Computed values

r2SCAN predicts that WAlSe$_4$ (C2/m, #12) has a calculated band gap of 0.00 eV.